[DFT (PBE)] NbVN2 (No. 174), +1.5% biaxial strain in the (0001) plane: density of states N(E) averaged over approximately E_F ± 0.4 eV = 0.194 states/eV per atom